DFT results

Formula & Case & Functional & Remark & Adsorption energy (negative if bound) [eV] \\
\hline
SiH2(NEt2)2 adsorbed on Si(100)-(2×1), with one H on each dimer atom & coverage 0.42 per nm², intact & HSE06-D3//r2SCAN+rVV10 & not checked against measurements & -0.76 \\
hexafluorobutadiene adsorbed on amorphous SiO2 with 4.1 Si-CH3 per nm² & molecular adsorbate, areal density 0.69 nm⁻² & r2SCAN+rVV10 & not checked against measurements; one small patch, and a learned potential made the glass; at best metastable, as a reacted form is lower in r2SCAN+rVV10 & -0.64 \\